formula	method	remark	Gibbs adsorption energy within the harmonic approximation at 200 °C and 10 Pa [eV]	Gibbs adsorption energy within the harmonic approximation at 300 °C and 10 Pa [eV]	Gibbs adsorption energy within the harmonic approximation at 400 °C and 10 Pa [eV]
W(110) with adsorbed Al(CH3)3	r²SCAN+rVV10//rev-vdW-DF2	the same calculation in rev-vdW-DF2 missed its lab check on binding energies; some starts fell apart, so it may be short-lived	-0.85	-0.54	-0.24
Mo(111) with adsorbed AlF	rev-vdW-DF2	this method missed its lab check on binding energies	-1.88	-1.64	-1.40
BH2OC(CF3)(CHC(CF3)(O)) adsorbed on Rh(211)	RPBE//rev-vdW-DF2	the same calculation in rev-vdW-DF2 missed its lab check on binding energies	0.70	1.00	1.29
H2 adsorbed on Si-terminated Mo5Si3(110)	optB88-vdW//rev-vdW-DF2	the same calculation in rev-vdW-DF2 missed its lab check on binding energies	0.61	0.74	0.87
SiI2/Mo3Si(110) (Si-terminated)	RPBE//rev-vdW-DF2	the same calculation in rev-vdW-DF2 missed its lab check on binding energies; some starts fell apart, so it may be short-lived	-0.47	-0.21	0.05
SiBrCl3 adsorbed on Si-terminated TaSi2(10-12)	r²SCAN+rVV10//rev-vdW-DF2	the same calculation in rev-vdW-DF2 missed its lab check on binding energies	0.81	1.05	1.30
IrF3 adsorbed on Ir(211)	RPBE//rev-vdW-DF2	the same calculation in rev-vdW-DF2 missed its lab check on binding energies; some starts fell apart, so it may be short-lived	-1.73	-1.44	-1.16
cyclic CH2CH2CH2CH2CH2 adsorbed on the Ru(10-11) surface	rev-vdW-DF2	this method missed its lab check on binding energies	0.46	0.70	0.93
AlCp adsorbed on Al/Ni-terminated NiAl(110)	rev-vdW-DF2	this method missed its lab check on binding energies	-1.11	-0.87	-0.63
SiCl3I/PtSi(011), Si-terminated, axes b < a < c	r²SCAN+rVV10//rev-vdW-DF2	the same calculation in rev-vdW-DF2 missed its lab check on binding energies	0.75	1.00	1.25
SiCl3OH on (110)-oriented tetragonal MoSi2 with a mixed Mo/Si terminating layer	optB88-vdW//rev-vdW-DF2	the same calculation in rev-vdW-DF2 missed its lab check on binding energies	-0.46	-0.20	0.05
surface species SiH3N(C(CH3)(NCH3))(CH3) on Si-terminated NiSi2(111)	r²SCAN+rVV10//rev-vdW-DF2	the same calculation in rev-vdW-DF2 missed its lab check on binding energies	0.28	0.59	0.88
Cu(111) with adsorbed CH2CCH2	r²SCAN+rVV10//rev-vdW-DF2	the same calculation in rev-vdW-DF2 missed its lab check on binding energies	0.25	0.51	0.76
SiHF3/RuSi(110) (CsCl-type, Ru/Si-terminated)	optB88-vdW//rev-vdW-DF2	the same calculation in rev-vdW-DF2 missed its lab check on binding energies; a pose with a barely broken bond is lower; some starts fell apart, so it may be short-lived	0.83	1.04	1.25
SiF2–NiSi(010) adsorption system (nickel/silicon surface termination, Miller indices in the b < a < c setting)	rev-vdW-DF2	this method missed its lab check on binding energies; some starts fell apart, so it may be short-lived	-0.86	-0.60	-0.35
SiCl3I on tetragonal WSi2(112) with Si termination	rev-vdW-DF2	this method missed its lab check on binding energies	0.76	1.01	1.26
Si-terminated HfSi(210) (lattice constants b < c < a) with adsorbed SiH2Br2	r²SCAN+rVV10//rev-vdW-DF2	the same calculation in rev-vdW-DF2 missed its lab check on binding energies; some starts fell apart, so it may be short-lived	-0.78	-0.52	-0.27
HN(CH3)2 adsorbed on Si-terminated C49-TiSi2(021) (axes a < c < b)	rev-vdW-DF2	this method missed its lab check on binding energies	0.17	0.42	0.67
CH2NH adsorbed on RhAl(110) exposing both Al and Rh atoms	r²SCAN+rVV10//rev-vdW-DF2	the same calculation in rev-vdW-DF2 missed its lab check on binding energies	-0.19	0.08	0.35
C2H2/IrSi(011), Si-terminated, axes b < a < c	r²SCAN+rVV10//rev-vdW-DF2	the same calculation in rev-vdW-DF2 missed its lab check on binding energies	-1.28	-1.01	-0.75
AlI3/Al3Ti(110) (Al-terminated)	optB88-vdW//rev-vdW-DF2	the same calculation in rev-vdW-DF2 missed its lab check on binding energies; some starts fell apart, so it may be short-lived	-1.05	-0.78	-0.52
AlI* on Al-terminated θ-CuAl2(001)	r²SCAN+rVV10//rev-vdW-DF2	the same calculation in rev-vdW-DF2 missed its lab check on binding energies	-1.01	-0.76	-0.52
CO surface species on ScSi(010) with Sc and Si in the topmost layer (axis lengths c < a < b)	r²SCAN+rVV10//rev-vdW-DF2	the same calculation in rev-vdW-DF2 missed its lab check on binding energies; the program warned about an electronic state	-0.56	-0.32	-0.08
Al(CH3CH(CH2)CH3)Cl2 adsorbed on Al/Ir-terminated IrAl(110)	RPBE//rev-vdW-DF2	the same calculation in rev-vdW-DF2 missed its lab check on binding energies	0.64	0.92	1.21